Crystal & Space group & System & Theory & Mean atomic volume [A^3/atom] \\
\hline
orthorhombic ordered Ni2Ge0.25Si0.75 & No. 44 & external pressure of 8 GPa & MACE-MPA-0 (machine-learned potential) & 10.8 \\